{"formula": "interphase-boundary diffusion of Re along coincidence-matched Mo(110)/Ti-terminated TiN(111)", "case": "near-coincidence 14:13 cell, rotated through 0.8°, TiN layer under 0.2% and -2.7% in-plane strain", "xc": "RPBE", "remark": "the same calculation in r2SCAN missed its lab check; an idealized interface; may depend on the cell's width", "activation energy for migration of the Re interstitial or interstitialcy along [-111] [eV]": 0.65, "activation energy for migration of the Re interstitial or interstitialcy along [1-12] [eV]": 0.65}
{"formula": "polar orthorhombic (Pca21) Hf0.5Zr0.5O2 with Sr on 3.12% of the cation sites and compensating vacancies on 1.56% of the O sites", "case": "biaxially strained (+3%) (111) film, single Zr16Hf15SrO63 SQS, coherent polarization reversal, O-crossing path through Pbcm (cation planes traversed)", "xc": "PBEsol", "remark": "not checked against measurements", "energy barrier for polarization reversal [meV per formula unit]": 158.2, "energy of the switched state relative to the initial state, with the dopant sites unchanged [meV per formula unit]": -2.4, "half the switched polarization along c [μC cm⁻²]": 73.0}
{"formula": "HfI* on Hf/N-terminated HfN(100)", "xc": "RPBE//rev-vdW-DF2", "remark": "the same calculation in rev-vdW-DF2 missed its lab check", "formation energy E_f with respect to solid hafnium and gaseous HI and H2 [eV]": -0.33}
{"formula": "α-Al2O3", "sg": "R-3c", "case": "Cl on O's site next to Ge on Al's site, charge -1, spin 1/2, about C1 symmetry, nucleus: Cl with 3 Al at 2.12 to 2.22 Å and 1 Ge at 2.65 Å, part of the defect, 2.65 Å from the atom with the most spin", "xc": "PBEsol on HSE06 geometries", "remark": "the isotropic part lacks core polarization; in a test radical the isotropic part was over 25% off the all-electron value", "Fermi contact term for ³⁵Cl [MHz]": 28.5, "anisotropic HFCC b for ³⁵Cl (A∥ = a_iso + 2b) [MHz]": 4.49}
{"formula": "the reaction cyclo[C(CH2CH3)CH2CH2CHCH]* → EtCpH* + H* on Al/Ru-terminated RuAl(110)", "case": "EtCpH: 1-ethylcyclopentadiene", "xc": "r2SCAN+rVV10//rev-vdW-DF2", "remark": "not checked against measurements; the slab's lower magnetic state isn't used", "reaction energy relative to isolated adsorbed species, without coadsorbate interactions [eV]": -0.44}
{"formula": "solid Ti(C15H39N4Si3)(NHtBu) (C15H39N4Si3 has SMILES C[Si](C)(C)[N-]CCN(CC[N-][Si](C)(C)C)CC[N-][Si](C)(C)C)", "case": "molecular crystal, space group Cc, 2 formula units per primitive cell, hypothetical packing copied from the Zr analogue, an ordered model of a disordered crystal", "xc": "r2SCAN-D4//rev-vdW-DF2", "remark": "the same calculation in rev-vdW-DF2 missed its lab check on differences between like compounds; melting and decomposition are ignored; this method overstates metal-organics' vapor pressures, on average over tenfold", "log10(p_vap/Pa) at 25 °C": -3.0, "log10(p_vap/Pa) at 150 °C": 3.0, "log10(p_vap/Pa) at 200 °C": 4.5, "log10(p_vap/Pa) at 250 °C": 5.7, "temperature for a sublimation pressure of 1 Torr [K]": 399}
{"formula": "rutile SnO2", "sg": "P42/mnm", "case": "Zn on Sn's site next to Zn on Sn's site, charge -3, spin 1/2, about Cs symmetry, nucleus: Sn with 6 O at 2.02 to 2.09 Å, 4.84 Å from the atom with the most spin, mean of 2 alike", "xc": "HSE06", "remark": "the isotropic part lacks core polarization", "¹¹⁹Sn isotropic hyperfine parameter [MHz]": 7.32, "A_dip(¹¹⁹Sn) (A∥ = A_iso + 2A_dip) [MHz]": -0.75}
{"formula": "hafnon (HfSiO4)", "case": "Mn interstitial (Mn_i)", "xc": "r2SCAN with HSE06 band edges", "remark": "a lower state may be missing", "max. stable charge state q [e]": 4, "lowest charge state that is stable [e]": -3}
{"formula": "unmodified HfO2(001) in the monoclinic phase", "case": "ordered monolayer of the sulfonic acid C10H5F17O3S (R-SO3H → RSO3* + H*, R = 1H,1H,2H,2H-perfluorodecyl, H* on a surface anion)", "xc": "r2SCAN+rVV10 on rev-vdW-DF2 geometries", "remark": "this kind of calculation missed its lab check; at one density or more, includes a rearrangement of the surface", "packing density with the lowest energy per molecule among 1.9, 2.53 and 3.79 [molecules/nm²]": 1.90}
{"formula": "ordered Hf0.5Zr0.5O2", "sg": "P2_1", "case": "substitutional Ba impurity at the Hf site (BaHf), chemically ordered alloy", "xc": "DD-RSH-CAM", "remark": "this charge state isn't settled", "nearest-neighbour Ba–O distance, charge state -2 [angstrom]": 2.30, "Ba off-site displacement, q = -2 [angstrom]": 0.17}
{"formula": "α-AlF3(01-12) + 1 AlF3", "case": "ligand transfer F* + GeCl4 → Cl* + GeFCl3, which hands Cl to the added Al atom (originally bonded to 5 F), in-plane supercell area: 1.92 nm2", "xc": "transition-state theory on rev-vdW-DF2//r2SCAN+rVV10", "remark": "r2SCAN+rVV10 missed its lab check on barriers; a higher saddle may lie on the way; a lower path may exist; the barrier may be largely the molecule's release from another site; the products lie above the transition state", "lg(r/s⁻¹) per free surface site at 150 °C, starting from the gas at a pressure of 1 Torr": -6.8, "lg(r/s⁻¹) per free surface site at 250 °C, starting from the gas at a pressure of 1 Torr": -5.1, "lg(r/s⁻¹) per free surface site at 350 °C, starting from the gas at a pressure of 1 Torr": -3.9, "lg(k/s⁻¹) at 150 °C, reactant already adsorbed": -0.8, "lg(k/s⁻¹) at 250 °C, reactant already adsorbed": 1.9, "lg(k/s⁻¹) at 350 °C, reactant already adsorbed": 3.8}
{"formula": "gas-phase reaction HfCpCl3 + B(OH)(OSiH3)2 → Hf(OB(OSiH3)2)Cl3 + CpH", "case": "second reactant: a molecular model of boron's hydroxyl; surface modeled: silica", "xc": "transition-state theory with Eckart tunneling on ωB97M-V//ωB97X-D3(BJ)", "remark": "not checked against measurements; another of the model's groups binds in the highest saddle, which may lie too low; part of the path wasn't followed, so the barrier may be higher", "common logarithm of the high-pressure limiting rate coefficient in cm³ molecule⁻¹ s⁻¹ at 100 °C": -25.7, "common logarithm of the high-pressure limiting rate coefficient in cm³ molecule⁻¹ s⁻¹ at 200 °C": -23.9, "common logarithm of the high-pressure limiting rate coefficient in cm³ molecule⁻¹ s⁻¹ at 300 °C": -22.7, "common logarithm of the high-pressure limiting rate coefficient in cm³ molecule⁻¹ s⁻¹ at 400 °C": -21.8}
{"formula": "amorphous 3:1:2 indium-gallium-zinc oxide", "case": "O atom (neighbours Zn at 1.87 Å (which has 4 O), Ga at 1.97 Å (5 O), In at 2.13 Å (6 O), In at 2.34 Å (7 O)), defect-free quenched configuration #6, spectral broadening 1 eV, measured ZnO peak used as the energy calibration standard", "xc": "LAK with a full core hole on r2SCAN geometries", "remark": "not checked against measurements; a learned potential made the glass", "cross section at the 1st of 2 maxima in the O K-edge NEXAFS spectrum [Mb]": 1.30, "O K-edge XAS peak cross-section (peak 2 of 2) [Mb]": 0.51}
{"formula": "bare Al(111)", "case": "ordered monolayer of the phosphonic acid C11H23O3P (R-PO(OH)2 → RPO3H* + ½ H2, R = undec-10-enyl), 3.63 molecules per nm², 1 per cell", "xc": "rev-vdW-DF2", "remark": "this kind of calculation missed its lab check", "ML thickness (top atom of uncoated substrate to top atom of film, leaving out H) [angstrom]": 11.9}
{"formula": "*CH3CH2I → *CH2CH2I + *H on N(CH3)2*-precovered Mo(110), 4.5 N(CH3)2* nm⁻²", "case": "periodic surface cell of 1.12 square nanometres", "xc": "r2SCAN+rVV10//rev-vdW-DF2", "remark": "the same calculation in rev-vdW-DF2 missed its lab check on clean surfaces' barriers; the layer rearranges into a higher form than its reference, and a lower one may exist; a lower path, on which other bonds change too, may exist; a reactant or product has no intact minimum", "TS energy vs. gas-phase reactant [eV]": 0.37}
{"formula": "reaction of H3O⁺(aq) with the Y2O3 model cluster Y(OH)2(H2O)-OY(OH)2(H2O) that hydrolyzes the Y–O bond", "case": "3 extra explicit H2O, [etchant] = 1 M, hydrolysis pathway", "xc": "ωB97M-V/C-PCM//B3LYP-D4", "remark": "this method missed its lab check; the metal has fewer neighbors than in many solids, so may react far more easily than its film; the metal may hold too few waters; ωB97M-V's barriers on metals are below measured ones; forms with a further bridge, which can be much lower, were left out", "activation free energy at 25 °C (largest rise from the reactants or any earlier minimum) [kJ/mol]": 65.7, "log10(k_Eyring/s⁻¹) per bond at 25 °C with 1 mol/L etchant": 1.3}
{"formula": "gas-phase reaction MoH2Cp2 + Si(OCH3)(OSiH3)3 → MoH(OSi(OSiH3)3)Cp2 + CH4", "case": "second reactant: a molecular model of a methoxy group; surface modeled: silica", "xc": "ωB97M-V//ωB97X-D3(BJ)", "remark": "not checked against measurements", "enthalpy of the singlet transition state for step 2 of 2 relative to the separated reactants at 298 K [kJ/mol]": 74.1}
{"formula": "clean Si0.5Ge0.5(100)-p(2×2) with buckled dimers", "case": "C atom (in C8H13Pt; bonded to H, 2 C and Pt) of reacted Pt(MeCp)Me3 (split into C8H13Pt (on Ge and Si) and CH3 (on Si)), coverage = 0.82/nm2", "xc": "HSE06 ΔSCF on r2SCAN+rVV10 geometries", "remark": "not checked against measurements; one random arrangement of the alloy; other products may be lower; less sure, as electrons probably drifted into a level that the hole pulls down", "core-level C 1s binding-energy shift (relative to C bonded to H, 2 C and Pt in gaseous Pt(MeCp)Me3, C-C 1.43 Å, C-Pt 2.33 Å) [eV]": -0.73}
{"formula": "monoclinic ZrO2", "case": "substitutional Sr impurity at the Zr site (SrZr), spin magnetic moments of 1 and 0 μB in charge states +1 and 0, respectively", "xc": "DD-r2SCAN", "remark": "the same atoms are lower as another defect", "total mass-weighted distortion ΔQ (+1/0) [amu^½ Å]": 3.11, "largest single-atom relaxation between charge states +1 and 0 [angstrom]": 0.28}
{"formula": "α-cristobalite SiO2(101) with 4.9 single silanols per nm²", "case": "gain peak (mostly the O-H stretch of weakly hydrogen-bonded OH bonded to Si; the higher in wavenumber of 2 such) in the infrared difference spectrum (after less before, reacting groups only, field normal to the surface, 20 cm-1 line width) of the step O-H* + RuCpEt(CO)2 → O-Ru(C5H5)(CO)2* + C2H6, 1.6 nm² cell", "xc": "r2SCAN+rVV10", "remark": "such values missed their lab check in r2SCAN+rVV10; the product may have lower forms", "harmonic vibrational frequency [cm-1]": 3824}
{"formula": "amorphous Ga-Zn-O with Ga:Zn = 5:1", "case": "Ga atom (bonded to 4 O at 1.81 to 1.88 Å) (the 3rd highest in coupling of 3 such), quenched structure 5, no defects", "xc": "HSE06 on r2SCAN geometries", "remark": "such values missed their lab check; a learned potential made the glass", "quadrupole interaction constant C_Q of the ⁷¹Ga nucleus [MHz]": 16.6}
{"formula": "(0001) face of bare cobalt", "case": "ordered monolayer of the thiol C12H26S (R-SH → RS* + ½ H2, R = dodecyl), 3.81 molecules per square nanometre, with 1 in the computational cell", "xc": "r2SCAN+rVV10 on rev-vdW-DF2 geometries", "remark": "not checked against measurements; uncertain by about 0.2 μB", "adsorption-induced change in the spin magnetic moment of the ferromagnetic slab [μB per molecule]": 0.1}
{"formula": "CH3CH2CH3* → CH3CH2CH2* + H* on Si/Ti-terminated Ti5Si3(0001)", "xc": "optB88-vdW//rev-vdW-DF2", "remark": "not checked against measurements; the program warned about an electronic state", "reaction energy relative to isolated adsorbed species, without coadsorbate interactions [eV]": -1.80}
{"formula": "gas-phase protolysis TiCpCl3 + N2H4 → Ti(NH2NH)CpCl2 + HCl", "xc": "PBE0-D3(BJ) on a saddle from the learned potential OrbMol-v2", "remark": "not checked against measurements; DFT didn't confirm this saddle", "electronic energy of the transition state for step 2 of 2 on the singlet pathway relative to the separated reactants [kJ/mol]": -16.2}
{"formula": "pristine NiSi(010) in the Pnma setting with b as the smallest lattice parameter", "case": "surface Si atom (bonded to 4 Ni and Si, and to Ti of the adsorbate; 0.1 Å below the adsorbate-free surface's top heavy atom) beside reacted TiBr4 (split into Br3Ti (on Ni and Si) and Br (on Si)), coverage = 0.89/nm2", "xc": "r2SCAN on r2SCAN+rVV10 geometries", "remark": "the thin slab distorts; the surface is metastable, as it has a lower form; other products may be lower", "net Bader charge of the silicon atom in the ground state [e]": 0.14, "Bader charge on core-ionised Si, counting the hole's positive charge [e]": -0.57}
{"formula": "amorphous Ga-Zn-O with Ga:Zn = 1:5", "case": "O atom (bonded to 4 Zn; 2.54 Å from the defect) at interstitial H (charge +1; as a hydroxyl; nearest metals Zn at 2.4 Å, Zn at 2.4 Å, Zn at 2.5 Å, Zn at 2.5 Å and Zn at 2.7 Å)", "xc": "HSE06 on r2SCAN geometries", "remark": "such values missed their lab check; a learned potential made the glass", "C_Q (e²qQ/h) of ¹⁷O [MHz]": -2.13}
{"formula": "TiSi", "sg": "Pnma", "case": "Br interstitial (Br_i), energetically most favorable site, Br from gaseous Br2 dislodges Si and takes its place, 5 Ti and 2 Si around Br, host Si moved off regular sites", "xc": "r2SCAN", "remark": "not checked against measurements; the lowest interstitial has a host atom off its site, which may take a high barrier to reach; in the undisturbed crystal it would dissolve less, bind to vacancies more strongly and perhaps move faster; the small cell strains the interstitial, raising its energy", "heat of solution without zero-point correction [eV]": 6.54, "solution energy E_sol including zero-point energy [eV]": 6.57}
{"formula": "gaseous Y(NHMe)3", "case": "name: tris(methylamido)yttrium", "xc": "ωB97M-V without VV10//ωB97X-D3(BJ)", "remark": "not checked against measurements", "isotropic static electronic polarizability [Å3]": 16.2}
{"formula": "SiH2Br2* → SiHBr2* + H* on the Sc/Si-terminated ScSi(010) surface (lattice constants c < a < b)", "xc": "r2SCAN+rVV10//rev-vdW-DF2", "remark": "not checked against measurements; an adsorbate has partly split", "reaction energy relative to isolated adsorbed species, without coadsorbate interactions [eV]": 0.66}
{"formula": "the reaction Ru(Me-amd)2(CO)2* → Ru(Me-amd)2(CO)* + CO* on Ru(10-15) precovered with 5.9 CH3 per nm²", "case": "1.69 nm² cell, Me-amd: N,N'-dimethylacetamidinate", "xc": "harmonic transition-state theory on r2SCAN+rVV10//rev-vdW-DF2", "remark": "the same calculation in rev-vdW-DF2 missed its lab check on clean surfaces' barriers; the saddle has no imaginary mode on a rigid slab; the layer rearranges into a higher form than its reference, and a lower one may exist; the search may have missed a lower arrangement of the layer; may be too fast, as any rise to the separated fragments isn't counted", "log10 γ (reaction probability per gas-phase collision with the surface, no blocking by the layer, 300 °C)": 0.0}
{"formula": "gas-phase protolysis Pt(CH3)2(cod) + CH3CH2OH → Pt(CH3CH2O)(CH3)(cod) + CH4", "case": "cod: 1,5-cyclooctadiene", "xc": "ωB97X-D3(BJ)", "first reactant's reacting Pt–C bond length [angstrom]": 2.06, "Mayer bond order in reactant 1 of the Pt–C bond involved in the reaction": 0.93, "Hirshfeld partial charge on the Pt atom of the first reactant [e]": 0.36, "second reactant's reacting H–O bond length [angstrom]": 0.96, "Mayer bond order of the reacting H-O bond in the second reactant": 0.98}
{"formula": "elementary step Al(CH3)F* + * → AlF* + CH3* on Al-terminated NiAl(100)", "xc": "RPBE//rev-vdW-DF2", "activation barrier relative to the adsorbed reactant [eV]": 0.59}